Compound, System, Method, Remark, Ruthenium-phosphorus distance in the activated complex (bond being broken) [Å], "Transition-state imaginary-mode wavenumber with immobile slab atoms, sign dropped [cm-1]", net QTAIM charge on the adsorbate in the transition state [e], E_ZPE(TS) − E_ZPE(IS) [eV]
the reaction Ru(PF3)* → Ru* + PF3* on Ru(0001) precovered with 5.9 P per nm², 1.02 nm² cell, rev-vdW-DF2, "the surface itself rearranges; the barrier may be too low, as DFT didn't follow the whole path", 3.57, 35, 0.12, -0.04
Ru(PF₃)₃_ads → Ru(PF₃)₂_ads + PF₃_ads step on the Ru/Si-terminated surface of CsCl-type RuSi(110), -, rev-vdW-DF2, -, 2.49, 58, -0.56, -0.02